Computed values

r2SCAN run on LaThB4C2 (space group R-3m) finished: shear modulus G = 118 GPa, modulus of elasticity = 284 GPa
r2SCAN run on Rh2LiO4 (space group P21/c, No. 14) finished: shear modulus G = 66 GPa, modulus of elasticity = 174 GPa
r2SCAN+rVV10 run on GaInCs2TeS3 (space group Cm, No. 8) finished: shear modulus G = 6 GPa, modulus of elasticity = 17 GPa
r2SCAN run on TiAlAsO6 (space group P321, No. 150) finished: shear modulus G = 120 GPa, modulus of elasticity = 307 GPa
r2SCAN+rVV10 run on Zn11SiTe8Se4 (space group P1, No. 1) finished: shear modulus G = 23 GPa, modulus of elasticity = 59 GPa
r2SCAN run on Tc3Zr4BaSb (space group P4/nmm, No. 129) finished: shear modulus G = 38 GPa, modulus of elasticity = 95 GPa
r2SCAN+U run on Cu5LiNa4O6F2 (space group P21/m, No. 11) finished: shear modulus G = 33 GPa, modulus of elasticity = 83 GPa
r2SCAN run on Sn3AlSbI8Cl4 (space group P-3, No. 147) finished: shear modulus G = 3 GPa, modulus of elasticity = 9 GPa
r2SCAN+D4 run on Ta2Te3 (space group C2/m, No. 12) finished: shear modulus G = 24 GPa, modulus of elasticity = 60 GPa
r2SCAN run on La4Cu4O4SeS3 (space group P4mm) finished: shear modulus G = 43 GPa, modulus of elasticity = 110 GPa
r2SCAN+U run on V8Nb7AsO32 (space group P1, No. 1) finished: shear modulus G = 107 GPa, modulus of elasticity = 277 GPa
r2SCAN run on SnSi2O6 (space group C2, No. 5) finished: shear modulus G = 24 GPa, modulus of elasticity = 59 GPa
r2SCAN+U run on Ti2Cr2O7 (space group P-1, No. 2) finished: shear modulus G = 102 GPa, modulus of elasticity = 263 GPa
r2SCAN run on NaLiBa2B12Se2 (space group C2221) finished: shear modulus G = 60 GPa, modulus of elasticity = 142 GPa
r2SCAN+U run on NaTi7V7O28S (space group P1, No. 1) finished: shear modulus G = 43 GPa, modulus of elasticity = 115 GPa
r2SCAN run on TlLaGe2O6 (space group C2/c) finished: shear modulus G = 30 GPa, modulus of elasticity = 79 GPa